DFT results

At the optB86b-vdW level, the (1 1 0) surface plane of fluorite CdF2 (film thickness 11.2 Å) (remark: doubtful: it includes the strain energy of another functional's geometry) shows a surface energy of 0.69 J/m2. According to LDA, a neutral As-on-Ga antisite (site 3 of 3) in Ga5AlAs6 (space group R3) (48-atom cell) has a largest spin moment on one atom of 0.000 μB. At the HSEsol level, a 2D sheet of HfPtSe2Te2 (remark: doubtful: the cells may differ in a second way, such as a distortion that only some of them made, so their differences needn't come from the stated change) shows a calculated band gap of 0.51 eV. According to PET-MAD-S 1.6 (machine-learned potential), CsKMg2F6 (space group Fm-3m) has a transverse speed of sound in a polycrystal of 3.424 km/s and an elastic Debye temperature of 470.5 K. At the HSE06@PBE level, GaAl6As7 (space group Cm) shows a calculated widest gap near the Fermi level of 1.925 eV and a calculated gap between filled and empty levels of 1.925 eV. At the MS2 level, InBPAs (space group P3m1) shows a density of states within about 0.4 eV of the Fermi level of 0.048 states/eV per atom. At the LDA level, the (001) surface of FeSi-type RuSi (space group P213) (7.1 Å film) (remark: doubtful: it includes the strain energy of another functional's geometry) shows a surface energy of 2.58 J/m2. According to PBE, a neutral Ga-site vacancy (V_Ga) (site 2 of 3) in Ga3Al5P4Sb4 (space group R3m) (48-site supercell, all Δμ = 0 relative to the elemental phases) has a formation energy of 1.63 eV. According to PBEsol, La2TaAsO8 (space group Cm) has a mean distance from La to its 8 nearest neighbours of 2.545 Å. According to PBEsol, the (11-20) surface plane of Re3N (space group P-6m2) (film thickness 4.2 Å) has a density of states within about 0.2 eV of the Fermi level of 1.088 states/eV per atom. According to PBEsol, an Au atom occupying a Zn lattice site (Au_Zn) in NaZnSb (space group P4/nmm) (1 of 8 replaced) has a substitution energy of -0.09 eV. At the LDA level, SnSi7Ge3C5 (space group Cm) shows a volume of 14.0 Å³/atom. At the HSEsol level, a (001)-oriented film of YbTe (approximately 12 Å thick, with Zn on the outermost Yb sites) (remark: doubtful: this k-mesh is coarse for a metal) shows a work function of 5.74 eV. According to r²SCAN, Cu2In2STe2Se (space group P1) (remark: doubtful: it includes the strain energy of another functional's geometry) has an energy of mixing from Cu2In2SSe3 and Cu2In2STe3 in the C2 structure of 3.096 meV/atom. According to PBE+D3(BJ), ordered WS1.5Te0.5 (space group Pmc21) has a volume of 19.2 Å³/atom. At the r²SCAN+rVV10 level, the (1 1 0) surface plane of rocksalt BaTe (space group Fm-3m) (film thickness 12.5 Å) shows an ionization energy of 4.03 eV. When BaTe (cubic, Fm-3m) is measured, the ionisation energy is 4.8 eV (298 K, photoelectric threshold).